BaRhIn2 (Cmcm) by r²SCAN -> n(In 5p) per atom summed over filled states 2.2, centre of gravity of the occupied In 5p states with respect to the Fermi energy -2.46 eV